Within HSE06, stannite CdCu2Se4Sn [No. 121] (+3% uniaxial strain along [001]) is found to have a calculated band gap of 0.71 eV. In the lab, unstrained CdCu2Se4Sn (tetragonal, I-42m) shows a band gap of 0.89 eV.
trigonal In2N6Sc3Y [No. 156] was studied in HSEsol, where its calculated band gap equals 1.42 eV.
Within HSEsol, tetragonal As2Cd2KRb [No. 99] is found to have a calculated band gap of 0.71 eV.
Within MN15, orthorhombic MoN3Y [No. 40] (+1.5% biaxial strain in the (010) plane, other dimensions held) is found to have a calculated band gap of 3.70 eV.